DFT results

With HSE06, we obtain for W(i) in zinc-blende aluminum monophosphide (No. 216) (remark: a lower state may be missing; spin-orbit coupling matters here, and is left out; less sure for a partly filled d or f shell; this method missed its lab check) a transition level above valence band (+2/+1) of 0.72 eV, a transition level below conduction band (+2/+1) of 1.56 eV, a transition level above valence band (+1/0) of 1.35 eV and a transition level below conduction band (+1/0) of 0.94 eV. Calculations on one hydrogen atom introduced into the amorphous TaN structure (in one cell, at the highest saddle of the easiest endless path, with nearby atoms Ta 1.82, Ta 1.83, Ta 1.85 Å away, without zero-point energy) with r2SCAN (remark: not checked against measurements; for H in metallic glasses such barriers are mostly above the measured ones; a learned potential made the glass) yield an activation energy of permeation (per atom, from H2 gas) of 0.67 eV and an activation energy of diffusion of 0.93 eV. With r²SCAN+rVV10, we obtain for wurtzite AlN with Zn on 8.33% of the cation sites and Hf on 8.33% of the cation sites ((0001) film at +2% biaxial strain, one quasi-random Al40Zn4Hf4N48 cell) (remark: this method missed its lab check) an optical permittivity perpendicular to c of 4.65 and an optical permittivity along c of 4.91. Calculations on Si-H bond cleavage in Si(GeH3)2F-H (SiGe cluster model) by aqueous HF (3 further explicit waters, etchant at 1 mol/L, associative path) with r²SCAN-D4/SMD//B3LYP-D4 (remark: this method missed its lab check) yield a Gibbs energy of the reactant complex relative to the separated reactants (25 °C) of 24.5 kJ/mol, a Gibbs energy of the first transition state relative to the separated reactants (Si-F forms and H transfer, 25 °C) of 28.4 kJ/mol, a Gibbs energy of the intermediate relative to the separated reactants (adduct, 25 °C) of 26.6 kJ/mol, a Gibbs energy of the second transition state relative to the separated reactants (Si-H breaks and H transfer, 25 °C) of 46.0 kJ/mol and a Gibbs energy of the product complex relative to the separated reactants (25 °C) of -55.1 kJ/mol. Calculations on the gas-phase dissociative electron attachment e⁻ + InBr3(C2H4) → InBr2(C2H4) + Br⁻ with PBE0-D3(BJ)//ωB97X-D3(BJ) (remark: not checked against measurements) yield a thermochemical threshold energy at 0 K of 0.00 eV. Calculations on an isolated neutral Se–W atom pair (lowest electronic state found, relative to the separate atoms) with scalar-relativistic ωB97M-V (remark: not checked against measurements) yield an interaction energy (0.8 Å apart) of 507.2 eV and an interaction energy (0.9 Å apart) of 311.6 eV. Calculations on interstitial H near the interface of SiO2 on the polar faces of 4H-SiC (2.0 Å into the amorphous SiO2 from interface 2, the C face, (000-1), of 4H-SiC against SiO2, bonded to 1 O at charge +1, bonded to 1 C at charge -1) with HISS (remark: one site in one model; shallow levels aren't counted; the H stays a proton, with its electrons on the stack's own atoms; its depth differs with its charge) yield a stable charge with the Fermi level at the VBM of 4H-SiC of 1 e and a stable charge with the Fermi level at the CBM of 4H-SiC of -1 e. With LC-ωPBE-D3(BJ)/SMD//B3LYP-D4, we obtain for the Si(NH2)2F-NHSiH3 + H2O reaction in aqueous solution (Si–N cleavage, silicon nitride cluster model) (1 further explicit water, in pure water, associative path) (remark: this method missed its lab check; the change with temperature is unreliable; ωB97M-V's Si-N barriers are far below those from measured etch rates) a log10 of the Eyring rate per bond in s⁻¹ (80 °C, in pure water) of 1.3 and a log10 of the Eyring rate per bond in s⁻¹ (160 °C, in pure water) of 1.9. With optB88-vdW//r²SCAN+rVV10, we obtain for a full inhibitor layer of 3-hexyne (bound by hexyne + H* → C6H11*) on amorphous Ta2O5 with 4.7 OH/nm² (1.27 nm² cell, 3.1 molecules per nm²) (remark: r2SCAN+rVV10 missed its lab check on layers' densities and losses; one patch of a glass that a learned potential made; the slab has a lower form; this layer may not form) a mean reaction energy per molecule of -1.97 eV and a reaction energy of putting back the most weakly held molecule of -2.04 eV. Calculations on a free-standing 1.06 nm diameter [100] nanowire of WSi2 (I4/mmm) (21 atoms per repeat, as W7Si14, 300 K, current along the wire) with PBEsol on rescaled r²SCAN geometries (remark: not checked against measurements; functionals differ widely on its moments; its moments gain little, and may vanish with more k-points) yield a ballistic conductance of 4.16 G₀, a ballistic conductance per cross-sectional area of 0.369 ×10¹⁵ S/m², a ratio to the bulk's ballistic conductance per area of 2.71 and a ratio to the bulk's conductivity (at the same constant relaxation time) of 0.887. Calculations on the removal of one surface atom as GaF3(g) on pristine GaN(10-10) after adsorption of 3.0 HF/nm² (0.99 nm² cell) with RPBE//r²SCAN+rVV10 (remark: not checked against measurements; an upper bound) yield a removal energy (at the easiest site found, with any ligands taken from the surface) of 5.25 eV. With r2SCAN, we obtain for diffusion of the Ni vacancy along the coincidence interface of NiAl(110) with Ru(0001) (matched at 8:15 surface cells, rotated by 30°, Ru strained by -0.2% and -2.2%) (remark: this method missed its lab check; an idealized interface) a migration barrier (along [001]) of 2.09 eV. With PBEsol, we obtain for O interstitial at the asymmetric Σ75 (3 -4 0)/(2 -11 10) grain boundary in fcc Cu (misorientation 52.2°) (site ranked 13 of 96 from the most stable by a learned potential, 1.04 solute atoms per nm²) (remark: not checked against measurements; may depend on the cell's size) a segregation energy from its most stable site in bulk Cu (negative if bound) of -1.09 eV. Calculations on dissociative electron attachment to gas-phase TiClI yielding Cl⁻ and TiI with ωB97M-V//ωB97X-D3(BJ) (remark: not checked against measurements) yield a thermochemical threshold energy at 0 K of 1.42 eV. Calculations on the transition state of the gas-phase silylation Ru(CH3)Cp(CO)2 + SiH4 → Ru(SiH3)Cp(CO)2 + CH4 (singlet path) with ωB97X-D3(BJ) yield a magnitude of the imaginary frequency of 205 cm-1, a Ru-H distance (additional bond between the two reactants) of 1.57 Å, a Ru-H Mayer bond order (additional bond between the two reactants) of 0.57 and a total Hirshfeld charge on the first reactant's atoms of 0.05 e. Calculations on wurtzite-type GaN with lutetium substituted on 16.7% of the cation sites ((0001) film at -2% biaxial strain, one quasi-random Ga40Lu8N48 cell) with r2SCAN (remark: not checked against measurements) yield a lattice constant a of 3.207 Å and a lattice constant c of 5.321 Å. Calculations on 4H-SiC (P63mc) with Sb on 1.56% of the C sites (7.6×10²⁰ cm⁻³) (periodic array of neutral dopants, site beside 4 Si (hexagonal), at the undoped r2SCAN lattice, site symmetry 3m, no spin-orbit coupling) with HSE06 on r²SCAN geometries (remark: not checked against measurements; another form is close in energy, and other methods may prefer it) yield a band velocity relative to the undoped band's (corrected for the array's band folding, at the Fermi surface) of 0.99, a spectral weight kept by the unfolded band (at the Fermi surface) of 95 %, a share of the band on Sb (at the Fermi surface) of 3.2 % and a share of the band on the replaced atom before doping (at the Fermi surface) of 0.3 %. Calculations on the reaction SiSiSi* → Si2* + Si* on Mo(321) with harmonic transition-state theory on optB88-vdW//rev-vdW-DF2 (remark: the same calculation in rev-vdW-DF2 missed its lab check on barriers; an adsorbate's atoms are at most weakly bonded to each other) yield a log10 of the forward rate constant in s⁻¹ (200 °C) of 9.2, a log10 of the forward rate constant in s⁻¹ (300 °C) of 9.8, a log10 of the forward rate constant in s⁻¹ (400 °C) of 10.2 and a log10 of the backward rate constant in s⁻¹ (300 °C, per site at unit coverages) of 8.6. Calculations on the gas-phase reaction CoCp(CO)(NCMe) → CoCp(CO) + MeCN (NCMe: acetonitrile) with PBE0-D3(BJ) (remark: a ground state's spin is unsure) yield a Co-N distance to the leaving ligand in the reactant of 1.818 Å, a total Wiberg-Mayer bond order to the leaving ligand of 0.50, a relaxed force constant of the bond that breaks of 227 N/m, a Bader charge on the leaving ligand in the reactant of -0.05 e and an electronic dissociation energy to unrelaxed fragments of 73 kJ/mol. With PBE0-D3(BJ)//ωB97X-D3(BJ), we obtain for the electron-induced dipolar dissociation of gaseous BHCl2 into H⁻ and BCl2⁺ (remark: not checked against measurements) a thermochemical threshold energy at 0 K of 11.13 eV. With transition-state theory with Eckart tunneling on ωB97M-V//ωB97X-D3(BJ), we obtain for the gas-phase silylation Ir(acac)(CO)2 + SiHCl3 → Ir(SiCl3)(CO)2 + Hacac (Hacac: acetylacetone (enol), acac: acetylacetonate) (remark: not checked against measurements) a log10 of the reaction probability per collision (100 °C, high-pressure limit) of -15.9, a log10 of the reaction probability per collision (200 °C, high-pressure limit) of -13.6, a log10 of the reaction probability per collision (300 °C, high-pressure limit) of -12.2 and a log10 of the reaction probability per collision (400 °C, high-pressure limit) of -11.1. Calculations on the product complex for the gas-phase protonolysis reaction GaF3 + HI → GaF2I + HF (singlet) with PW6B95-D3(BJ)//ωB97X-D3(BJ) (remark: not checked against measurements) yield an enthalpy at 298 K relative to the separated reactants of -96.0 kJ/mol. With harmonic transition-state theory on rev-vdW-DF2, we obtain for the reaction CHCHC* → CHC* + CH* on Ir(211) (remark: this method missed its lab check on barriers) a log10 of the forward rate constant in s⁻¹ (200 °C) of -1.1, a log10 of the forward rate constant in s⁻¹ (300 °C) of 1.4, a log10 of the forward rate constant in s⁻¹ (400 °C) of 3.2 and a log10 of the backward rate constant in s⁻¹ (300 °C, per site at unit coverages) of -0.8. Calculations on wurtzite GaN with Er on 25% of the cation sites (stress-free, one quasi-random Ga36Er12N48 cell, single domain) with LDA (remark: not checked against measurements) yield a piezoelectric constant e33 of 1.64 C/m², a piezoelectric constant e31 of -0.62 C/m², a piezoelectric constant e15 of -0.33 C/m² and a piezoelectric constant e31,f of a clamped film of -1.41 C/m². Calculations on S(F) in rhombohedral yttrium oxide fluoride with HSE06 (remark: an unsure finite-size correction; the host's gap may be too narrow; not checked against measurements) yield a transition level above valence band (+5/+1) of 2.06 eV and a transition level below conduction band (+5/+1) of 4.57 eV. With HSE06 ΔSCF on r²SCAN+rVV10 geometries, we obtain for a Cl atom (bonded to Si; accepting 2 H bonds from O) of intact adsorbed SiH2Cl2 on amorphous InGaZnO4 with 6.9 OH groups/nm² (coverage 0.86 per nm²) (remark: not checked against measurements; one small patch, and a learned potential made the glass; the surface is metastable, as it has a lower form; at best metastable, as a reacted form is lower) a core-level Cl 2p3/2 binding-energy shift (relative to Cl bonded to Si in gaseous SiH2Cl2) of -2.95 eV. With PBE0-D3(BJ)//ωB97X-D3(BJ), we obtain for the gas-phase insertion HfCl4 + SiH2 → Hf(SiH2Cl)Cl3 (remark: the same calculation in ωB97M-V missed its lab check on transition metals' reaction enthalpies; the bond is only partly broken in the product) a reaction enthalpy at 298 K of -142.3 kJ/mol. Calculations on As(Si) in diamond cubic elemental silicon (in its lowest form at each charge) with DD-r²SCAN yield a relaxation volume (charge +1, Fermi level at the valence band top) of 2.3 Å³, a relaxation volume (charge +1, Fermi level at the conduction band bottom) of -0.5 Å³, a slope of the formation energy with tensile biaxial strain in the (001) plane (charge +1, Fermi level at the valence band top) of -18 meV/% and a slope of the formation energy with tensile strain under uniaxial stress along [110] (charge +1, Fermi level at the valence band top) of -8 meV/%. Calculations on the reaction O-MoO2Cl* + H2O → O-MoO2(OH)* + HCl (co-reactant's ligand exchange; following O-H* + MoO2Cl2 → O-MoO2Cl* + HCl; the grafted Mo is bonded to two O of the surface) on monoclinic HfO2(-111) with hydroxyl coverages of 2.3 OH/nm² (terminal) and 2.3 OH/nm² (bridging) (1.31 nm² cell) with r²SCAN+rVV10 yield a length of the new Mo-O bond in the product of 1.87 Å. Calculations on the gas-phase reaction Cu(OAc)2 → Cu(OAc) + OAc with a collision-limit estimate on ωB97M-V//PBE0-D3(BJ) (remark: not checked against measurements) yield a log10 of an upper bound on the high-pressure rate constant in s⁻¹ (200 °C) of -18.9, a log10 of an upper bound on the high-pressure rate constant in s⁻¹ (300 °C) of -12.1 and a log10 of an upper bound on the high-pressure rate constant in s⁻¹ (400 °C) of -7.4. With CCSD(T)//ωB97X-D3(BJ), we obtain for the gas-phase dissociative electron attachment e⁻ + SiI(OMe) → Si(OMe)⁻ + I (remark: not checked against measurements) a thermochemical threshold energy at 0 K of 2.62 eV. Calculations on the gas-phase Al(CH3)2Cl···AlH(CH3)2 adduct formed prior to ligand exchange to AlH(CH3)Cl and Al(CH3)3 (singlet) with ωB97X-D3(BJ) yield an entropy at 298 K and 1 bar relative to the separated reactants of -189.4 J/(mol K), a Al-Al distance (additional bond between the two reactants) of 2.81 Å, a Al-Al Mayer bond order (additional bond between the two reactants) of 0.17, a Cl-Al distance (additional bond between the two reactants) of 2.30 Å, a Cl-Al Mayer bond order (additional bond between the two reactants) of 0.61 and a total Hirshfeld charge on the first reactant's atoms of 0.01 e.